Calculated properties

| Compound | Symmetry | Case | Functional | Remark | Defect formation energy [eV] |
|---|---|---|---|---|---|
| Mo3 V13 | #38 | Va(Mo)× (next to 3 Mo and 11 V), Mo-rich limit, 32-atom supercell | MACE-MPA-0 (machine-learned potential) | - | 3.11 |
| Mg4Ag3 | R-3 | neutral Mg vacancy (next to 6 Ag and 8 Mg), 28-atom cell, Ag-rich | OFR2 | doubtful: it includes the strain energy of another functional's geometry | 0.08 |
| Ir1 O6 Sc2 | #136 | Sc(Ir)×, 36-atom host supercell, chemical potentials taken from the elemental phases | r²SCAN | - | -4.76 |
| Br7 Mn2 Rb3 | #139 | v(Mn)×, 24-atom host supercell, chemical potentials taken from the elemental phases | r²SCAN+rVV10 | not the ground state | 3.20 |
| Au3 Hf1 Na1 Te4 | #215 | v(Au)×, 36-atom host supercell, chemical potentials taken from the elemental phases | PET-OMAD-S+D3(BJ) (machine-learned potential) | - | 0.24 |
| Mg2AlBiO6 | R3 | neutral Bi vacancy, 40-atom cell, from the pure elements | GGA-PBEsol | - | 9.66 |
| Ga5Al2As7 | Imm2 | neutral Al vacancy, 28-atom cell, from the pure elements | GGA-PBEsol | doubtful | 3.51 |
| Au1 Rh3 Y4 | #123 | Au(Rh)× (site 1 of 2), 32-atom host supercell, chemical potentials taken from the elemental phases | HSE | doubtful: it includes the strain energy of another functional's geometry | 0.53 |
| As3 Se1 Te4 Y8 | #166 | Te(i)×, 32-atom host supercell, chemical potentials taken from the elemental phases | GGA-PBEsol | - | 3.10 |
| Al5BN3As3 | P3m1 | neutral Al vacancy (site 5 of 5), 48-atom cell, from the pure elements | MACE-MPA-0 (machine-learned potential) | - | 1.22 |
| LiOH | P4/nmm | neutral Li interstitial, 48-atom cell, from the pure elements | PBEsol+D3(BJ) | doubtful: it includes the strain energy of another functional's geometry | 0.45 |
| Au4 In2 Pd1 | #65 | v(Au)× (site 1 of 2), 28-atom host supercell, chemical potentials taken from the elemental phases | r²SCAN+SOC | doubtful: it includes the strain energy of another functional's geometry | 0.72 |
| Cr2 N5 Ti1 W2 | #156 | v(Cr)× (site 1 of 2), 40-atom host supercell, chemical potentials taken from the elemental phases | GGA-PBEsol | doubtful: the cells may be in different spin or electronic states, so their differences needn't come from the stated change | -0.14 |
| Hf5CrN6 | P2/m | neutral N interstitial, 24-atom cell, from the pure elements | HSE | doubtful: it includes the strain energy of another functional's geometry | 2.58 |
| Cu6 Ge2 Y1 | #123 | v(Y)×, 36-atom host supercell, chemical potentials taken from the elemental phases | PET-MAD-S 1.6 (machine-learned potential) | - | 4.03 |
| 6H-ZnS | P63mc | neutral S vacancy (site 2 of 3), 36-atom cell, Zn-rich | DFT-LDA | doubtful: it includes the strain energy of another functional's geometry | 2.52 |
| Au1 O2 Po1 Rb5 | #123 | v(Rb)× (10-fold site), 36-atom host supercell, chemical potentials taken from the elemental phases | r²SCAN | - | 2.25 |
| Cs1 Fe1 Mo2 O8 | #147 | v(O)× (4-fold site), 36-atom host supercell, chemical potentials taken from the elemental phases | r²SCAN+rVV10 | not the ground state; doubtful: the cell isn't fully relaxed | 4.54 |
| Sn3S2Se4 | - | neutral Sn-on-Se antisite (site 2 of 2) in a sheet, 27-atom cell, from the pure elements | DFT-LDA | doubtful: it includes the strain energy of another functional's geometry | 1.14 |
| Y4AgZn | P4/mmm | neutral Y vacancy (next to 4 Zn), 24-atom cell, from the pure elements | SOGGA | doubtful: it includes the strain energy of another functional's geometry | 2.24 |
| Ru6 Si5 Ti1 | #12 | v(Si)× (site 1 of 3), 36-atom host supercell, chemical potentials taken from the elemental phases | GGA-PBEsol | doubtful | 1.89 |
| Al3 Nb1 Ni2 | #123 | v(Nb)×, 24-atom host supercell, chemical potentials taken from the elemental phases | MACE-MPA-0 (machine-learned potential) | - | 1.89 |
| As1 F6 H2 Li1 O1 | #74 | v(H)×, 44-atom host supercell, chemical potentials taken from the elemental phases | GGA-PBEsol | - | 3.63 |
| Ba1 Bi1 Hg1 Rb1 | #216 | Ba(Rb)×, 32-atom host supercell, chemical potentials taken from the elemental phases | GGA-PBEsol | doubtful | -0.85 |